First-principles data

* amorphous form of In$_{2}$O$_{3}$, O atom (neighbours In at 2.07 Å (which has 5 O), In at 2.08 Å (5 O), In at 2.11 Å (4 O)), defect-free, quenched sample 7, 1 eV broadening, energy scale calibrated to ZnO's measured peak: LAK with a full core hole on r²SCAN geometries (remark: such values missed their lab check; a learned potential made the glass) oxygen K-edge photoabsorption onset (defined by σ reaching 0.25 Mb) 531.23 eV, O K-edge XAS centroid (528–548 eV) 538.53 eV, photon energy of the 1st of 4 absorption maxima at the oxygen K edge 533.2 eV, energy of the 2nd of 4 maxima in the oxygen K-edge X-ray absorption spectrum 536.0 eV, O K-edge absorption peak energy (3rd of 4 peaks) 540.1 eV, position of the 4th of 4 absorption peaks at the O K edge 545.7 eV
* amorphous GaZnO_x (Ga/Zn = 1/1), hydroxyl's O at interstitial H (charge +1): LAK with a full core hole on r²SCAN geometries (remark: such values missed their lab check; a learned potential made the glass; some sites include a lasting rearrangement of the glass) O K-edge onset (σ = 0.25 Mb, 1 eV broadening, calibrated to expt. ZnO peak, avg. of 32 sites) 533.86 eV, lowest O K-edge XAS onset energy among 32 sites (at a cross section of 0.25 Mb, broadened by 1 eV, aligned to the experimental ZnO peak) 533.13 eV, photon energy at which the O K-edge absorption cross-section rises to 0.25 Mb (highest of 32 sites, 1 eV broadening, calibrated on the experimental ZnO peak) 534.49 eV, 1σ scatter of the O K-edge XAS onset over 32 sites 0.34 eV, O K-edge onset for O bonded to 2 Ga (σ = 0.25 Mb, 1 eV broadening, calibrated to expt. ZnO peak, avg. of 6 sites) 534.04 eV, O K-edge absorption onset averaged over the 12 sites bonded to 1 Ga and 1 Zn (0.25 Mb threshold, 1 eV broadening, calibrated to the measured ZnO peak) 533.81 eV
* amorphous InGaO_x (In/Ga = 1/1), O atom (of a hydroxyl; neighbours Ga at 1.83 Å (which has 4 O), In at 2.16 Å (6 O), In at 2.26 Å (7 O); H at 1.110 Å; 1.11 Å from the defect) at interstitial H (charge +1; as a hydroxyl; nearest metals Ga at 2.4 Å, Ga at 2.5 Å, In at 2.6 Å, In at 2.6 Å and In at 2.7 Å), 1 eV broadening, energy scale calibrated to ZnO's measured peak: r²SCAN with half a core hole (remark: such values missed their lab check; a learned potential made the glass) oxygen K-edge photoabsorption onset (defined by σ reaching 0.25 Mb) 533.56 eV, O K-edge XAS centroid (528–548 eV) 540.62 eV, photon energy of the 1st of 3 absorption maxima at the oxygen K edge 535.1 eV, energy of the 2nd of 3 maxima in the oxygen K-edge X-ray absorption spectrum 538.2 eV, O K-edge absorption peak energy (3rd of 3 peaks) 542.6 eV
* amorphous InZnO_x (In/Zn = 2/1), O atom (neighbours In at 2.05 Å (which has 6 O), In at 2.09 Å (5 O), In at 2.13 Å (6 O), In at 2.45 Å (6 O)), defect-free, quenched sample 3, 1 eV broadening, energy scale calibrated to ZnO's measured peak: r²SCAN with a full core hole (remark: such values missed their lab check; a learned potential made the glass) oxygen K-edge photoabsorption onset (defined by σ reaching 0.25 Mb) 531.72 eV, O K-edge XAS centroid (528–548 eV) 538.51 eV, photon energy of the 1st of 4 absorption maxima at the oxygen K edge 533.6 eV, energy of the 2nd of 4 maxima in the oxygen K-edge X-ray absorption spectrum 537.3 eV, O K-edge absorption peak energy (3rd of 4 peaks) 539.2 eV, position of the 4th of 4 absorption peaks at the O K edge 544.0 eV
* amorphous In-Ga-Zn-O (In:Ga:Zn = 2:3:1), O atom (neighbours Ga at 1.84 Å (which has 4 O), Ga at 1.86 Å (5 O), Zn at 1.92 Å (5 O)), defect-free, quenched sample 2, 1 eV broadening, energy scale calibrated to ZnO's measured peak: r²SCAN with half a core hole (remark: such values missed their lab check; a learned potential made the glass) oxygen K-edge photoabsorption onset (defined by σ reaching 0.25 Mb) 532.89 eV, O K-edge XAS centroid (528–548 eV) 539.34 eV, photon energy of the 1st of 2 absorption maxima at the oxygen K edge 535.2 eV, energy of the 2nd of 2 maxima in the oxygen K-edge X-ray absorption spectrum 540.0 eV
* amorphous In-Ga-Zn-O (In:Ga:Zn = 1:3:6), O atom (neighbours Ga at 1.87 Å (which has 4 O), Ga at 1.94 Å (4 O), Zn at 2.02 Å (4 O), In at 2.28 Å (6 O)), defect-free, quenched sample 6, 1 eV broadening, energy scale calibrated to ZnO's measured peak: r²SCAN with a full core hole (remark: such values missed their lab check; a learned potential made the glass) oxygen K-edge photoabsorption onset (defined by σ reaching 0.25 Mb) 532.84 eV, O K-edge XAS centroid (528–548 eV) 538.76 eV, photon energy of the 1st of 2 absorption maxima at the oxygen K edge 534.5 eV, energy of the 2nd of 2 maxima in the oxygen K-edge X-ray absorption spectrum 538.0 eV
* amorphous In-Ga-Zn-O (In:Ga:Zn = 2:1:3), O atom (neighbours Zn at 1.87 Å (which has 3 O), In at 2.17 Å (6 O), In at 2.20 Å (5 O), In at 2.25 Å (5 O); 2.56 Å from the defect) at an O vacancy (charge +2; the missing O was bonded to 2 In, 1 Ga and 1 Zn; nearest metals In at 2.4 Å, In at 2.5 Å, Zn at 2.6 Å, Ga at 2.8 Å and Zn at 2.9 Å), 1 eV broadening, energy scale calibrated to ZnO's measured peak: r²SCAN with a full core hole (remark: such values missed their lab check; a learned potential made the glass) oxygen K-edge photoabsorption onset (defined by σ reaching 0.25 Mb) 532.09 eV, O K-edge XAS centroid (528–548 eV) 538.51 eV, photon energy of the 1st of 3 absorption maxima at the oxygen K edge 533.5 eV, energy of the 2nd of 3 maxima in the oxygen K-edge X-ray absorption spectrum 536.7 eV, O K-edge absorption peak energy (3rd of 3 peaks) 540.7 eV
* amorphous InGaO_x (In/Ga = 1/2), O atom (neighbours Ga at 1.79 Å (which has 4 O), Ga at 1.97 Å (5 O), In at 2.11 Å (6 O)), defect-free, quenched sample 7, 1 eV broadening, energy scale calibrated to ZnO's measured peak: r²SCAN with a full core hole (remark: such values missed their lab check; a learned potential made the glass) oxygen K-edge photoabsorption onset (defined by σ reaching 0.25 Mb) 532.33 eV, O K-edge XAS centroid (528–548 eV) 538.81 eV, photon energy of the 1st of 4 absorption maxima at the oxygen K edge 534.0 eV, energy of the 2nd of 4 maxima in the oxygen K-edge X-ray absorption spectrum 535.8 eV, O K-edge absorption peak energy (3rd of 4 peaks) 540.3 eV, position of the 4th of 4 absorption peaks at the O K edge 544.7 eV
* low-density a-InGaZnO$_{4}$ (ρ = 5.53 g/cm³), O atom (neighbours Ga at 1.84 Å (which has 4 O), Zn at 1.96 Å (4 O), In at 2.16 Å (5 O), Zn at 2.18 Å (5 O)), defect-free, quenched sample 6, 1 eV broadening, energy scale calibrated to ZnO's measured peak: r²SCAN with half a core hole (remark: such values missed their lab check; a learned potential made the glass) oxygen K-edge photoabsorption onset (defined by σ reaching 0.25 Mb) 532.44 eV, O K-edge XAS centroid (528–548 eV) 538.96 eV, photon energy of the 1st of 2 absorption maxima at the oxygen K edge 536.5 eV, energy of the 2nd of 2 maxima in the oxygen K-edge X-ray absorption spectrum 543.0 eV
* amorphous In-Ga-Zn-O (In:Ga:Zn = 1:3:2), O atom (neighbours Ga at 1.86 Å (which has 4 O), Zn at 2.03 Å (4 O), Zn at 2.11 Å (4 O), In at 2.27 Å (6 O)), defect-free, quenched sample 8, 1 eV broadening, energy scale calibrated to ZnO's measured peak: r²SCAN with a full core hole (remark: such values missed their lab check; a learned potential made the glass) oxygen K-edge photoabsorption onset (defined by σ reaching 0.25 Mb) 532.75 eV, O K-edge XAS centroid (528–548 eV) 538.45 eV, photon energy of the 1st of 2 absorption maxima at the oxygen K edge 534.7 eV, energy of the 2nd of 2 maxima in the oxygen K-edge X-ray absorption spectrum 545.6 eV
* amorphous In-Ga-Zn-O (In:Ga:Zn = 4:2:3), O atom (neighbours Ga at 1.87 Å (which has 5 O), Zn at 1.97 Å (4 O), In at 2.11 Å (6 O); 3.07 Å from the defect) at an O vacancy (charge 0; the missing O was bonded to 1 In, 1 Ga and 1 Zn; nearest metals In at 1.4 Å, Zn at 1.9 Å, Zn at 2.7 Å, Ga at 3.1 Å and In at 3.4 Å), 1 eV broadening, energy scale calibrated to ZnO's measured peak: r²SCAN with a full core hole (remark: such values missed their lab check; a learned potential made the glass) oxygen K-edge photoabsorption onset (defined by σ reaching 0.25 Mb) 531.62 eV, O K-edge XAS centroid (528–548 eV) 538.97 eV, photon energy of the 1st of 3 absorption maxima at the oxygen K edge 533.6 eV, energy of the 2nd of 3 maxima in the oxygen K-edge X-ray absorption spectrum 540.9 eV, O K-edge absorption peak energy (3rd of 3 peaks) 543.0 eV
* amorphous Ga-Zn oxide (Ga:Zn = 5:1), O atom (neighbours Ga at 1.87 Å (which has 4 O), Ga at 1.89 Å (4 O), Ga at 2.03 Å (5 O), Zn at 2.49 Å (5 O)), defect-free, quenched sample 8, 1 eV broadening, energy scale calibrated to ZnO's measured peak: r²SCAN with half a core hole (remark: such values missed their lab check; a learned potential made the glass) oxygen K-edge photoabsorption onset (defined by σ reaching 0.25 Mb) 532.73 eV, O K-edge XAS centroid (528–548 eV) 539.32 eV, photon energy of the 1st of 3 absorption maxima at the oxygen K edge 534.8 eV, energy of the 2nd of 3 maxima in the oxygen K-edge X-ray absorption spectrum 539.7 eV, O K-edge absorption peak energy (3rd of 3 peaks) 546.5 eV
* amorphous InZnO_x (In/Zn = 1/5), random O atom, defect-free: LAK with a full core hole on r²SCAN geometries (remark: such values missed their lab check; a learned potential made the glass) O K-edge absorption onset averaged over the 20 sites bonded to 1 In and 3 Zn (0.25 Mb threshold, 1 eV broadening, calibrated to the measured ZnO peak) 531.75 eV, O K-edge onset for O bonded to 4 Zn (σ = 0.25 Mb, 1 eV broadening, calibrated to expt. ZnO peak, avg. of 16 sites) 531.96 eV, centroid of the O K-edge X-ray absorption spectrum between 528 and 548 eV, broadened by 1 eV, aligned to the experimental peak of ZnO and averaged over 48 sites 538.53 eV, O K-edge absorption centroid (528–548 eV, 1 eV broadening, calibrated to the measured ZnO peak, minimum over 48 sites) 538.06 eV, highest O K-edge XAS centroid among 48 sites (528–548 eV window, 1 eV broadening, aligned to the experimental peak of ZnO) 538.93 eV, 1σ width of the distribution of O K-edge spectral centroids over 48 absorbing sites 0.20 eV
* amorphous In-Ga-Zn oxide (In:Ga:Zn = 1:4:1), O atom (neighbours Ga at 1.89 Å (which has 5 O), Ga at 2.01 Å (6 O), In at 2.22 Å (5 O)), defect-free, quenched sample 2, 1 eV broadening, energy scale calibrated to ZnO's measured peak: r²SCAN with half a core hole (remark: such values missed their lab check; a learned potential made the glass) oxygen K-edge photoabsorption onset (defined by σ reaching 0.25 Mb) 531.82 eV, O K-edge XAS centroid (528–548 eV) 538.97 eV, photon energy of the 1st of 3 absorption maxima at the oxygen K edge 534.5 eV, energy of the 2nd of 3 maxima in the oxygen K-edge X-ray absorption spectrum 539.3 eV, O K-edge absorption peak energy (3rd of 3 peaks) 541.8 eV
* amorphous In-Zn oxide (In:Zn = 1:2), O atom (neighbours Zn at 1.94 Å (which has 4 O), Zn at 1.95 Å (4 O), Zn at 2.06 Å (4 O), In at 2.07 Å (5 O)), defect-free, quenched sample 6, 1 eV broadening, energy scale calibrated to ZnO's measured peak: r²SCAN with a full core hole (remark: such values missed their lab check; a learned potential made the glass) oxygen K-edge photoabsorption onset (defined by σ reaching 0.25 Mb) 532.07 eV, O K-edge XAS centroid (528–548 eV) 538.67 eV, photon energy of the 1st of 2 absorption maxima at the oxygen K edge 537.6 eV, energy of the 2nd of 2 maxima in the oxygen K-edge X-ray absorption spectrum 543.9 eV
* amorphous In-Ga-Zn-O (In:Ga:Zn = 3:1:2), O atom (neighbours Ga at 1.83 Å (which has 4 O), In at 2.11 Å (5 O), Zn at 2.18 Å (4 O), In at 2.33 Å (6 O); 1.65 Å from the defect) at an O vacancy (charge +2; the missing O was bonded to 1 In, 2 Ga and 1 Zn; nearest metals Zn at 2.2 Å, Ga at 2.3 Å, Ga at 2.4 Å, In at 2.5 Å and Zn at 3.4 Å), 1 eV broadening, energy scale calibrated to ZnO's measured peak: r²SCAN with half a core hole (remark: such values missed their lab check; a learned potential made the glass) oxygen K-edge photoabsorption onset (defined by σ reaching 0.25 Mb) 532.11 eV, O K-edge XAS centroid (528–548 eV) 538.64 eV, photon energy of the 1st of 3 absorption maxima at the oxygen K edge 534.8 eV, energy of the 2nd of 3 maxima in the oxygen K-edge X-ray absorption spectrum 537.0 eV, O K-edge absorption peak energy (3rd of 3 peaks) 543.4 eV